TiAl₃ (112)/Ca₃V₂O₈ (201) interface by r2SCAN+rVV10 => d_min (film–substrate) 1.81 Å, interface dipole 0.390 eV
VS₄ (111̄) with a CaCd₂Sb₂ (0001) overlayer by r2SCAN+rVV10 with HSE06 band edges => valence band step from VS₄ to CaCd₂Sb₂ 1.51 eV, conduction band step from VS₄ to CaCd₂Sb₂ 0.530 eV
tetragonal Ga₂Y₄O [#139] by r²SCAN (remark: the crystal is unstable) => energy liberated by reaction with solid Al 2.33 eV per Al atom
Be₃Zn electrode on a-HfO₂ by r²SCAN (remark: a learned potential made the glass; this method failed a lab check: effective work function on HfO₂) => effective workfunction Φ_eff 3.48 eV
Th₃N₄ (011̄5) with a HfGeTe₄ (010) overlayer by r2SCAN+rVV10 with HSE06 band edges => valence band step from Th₃N₄ to HfGeTe₄ -0.0146 eV, conduction band step from Th₃N₄ to HfGeTe₄ -1.60 eV
orthorhombic Mg₃Se₂S [#36] by derived from HSE06 and from an estimate of the branch point (r2SCAN) => shifted charge neutrality level (CNL) relative to the CBM -1.474 eV
monoclinic Cd₂Ge₂AsP₃ [#5] by r²SCAN => crystal density 4.83 g/cm^3, decomposition energy ΔEd (compound minus competing phases) 3 meV per atom, E_coh 3.03 eV per atom
Al (111)/PbF₂ (111) interface by r2SCAN+rVV10 => d_min (film–substrate) 1.78 Å, interface dipole 0.461 eV
Al₅C₃N (0001) with a MgF₂ (110) overlayer by r2SCAN+rVV10 with HSE06 band edges => valence band step from Al₅C₃N to MgF₂ -7.16 eV, conduction band step from Al₅C₃N to MgF₂ 0.175 eV
Fm-3m Au(110) on C2/c LiTa3O8(110) by r2SCAN+rVV10 (remark: this method failed a lab check: work of separation) => work per unit area to separate the interface into two free surfaces 0.479 J m-2
ZrN (100) contact to ML ZrSe₂ by r2SCAN+rVV10 => unrelaxed W_sep 1.69 J m-2, height of the monolayer above the substrate surface 2.78 Å, contact work function 2.20 eV, VL shift on addition of the two-dimensional layer 2.76 eV
P63/mmc Mg(10-11) on Pnna GeAsSe(001), fit 2 by r2SCAN+rVV10 => d_min (film–substrate) 2.53 Å, interface dipole -1.00 eV
HgCdO₂ (111̄)/trigonal SiO₂ (011̄1) interface by r2SCAN+rVV10 => d_min (film–substrate) 1.65 Å
CdY electrode on a-HfSiO₄ by r²SCAN (remark: a learned potential made the glass) => work function of the metal surface exposed by separating the interface 2.90 eV, rigid work of separation 2.27 J m-2
Ca (100)/LaMg₃ (100) interface by r2SCAN+rVV10 => work per unit area to separate the interface into two free surfaces 1.18 J m-2, d_min (film–substrate) 3.24 Å, work function of Ca minus that of LaMg₃ -0.539 eV
Td-MoTe₂ contact to ML GeS by r2SCAN+rVV10 with HSE06 band edges (remark: this method failed a lab check: a barrier's change between two contacts, against spectra) => barrier height ΦBn 1.64 eV, barrier height ΦBp 0.760 eV